1. w-aluminum nitride, Li_Al–B_Al pair, charge 0, spin 1, about C1 symmetry, nucleus: Al with 4 N at 1.87 to 1.91 Å, 3.03 Å from the atom with the most spin: HSE06 e²qQ/h of ²⁷Al 4.98 MHz, EFG asymmetry (V_xx − V_yy)/V_zz 0.08, spin-up minus spin-down electron count in the atom's Voronoi cell -0.001 electrons, s-orbital spin population in the atom's PAW sphere -0.003 electrons, p-projected spin magnetization within the atom's PAW sphere -0.005 electrons, d-projected spin magnetization within the atom's PAW sphere 0.004 electrons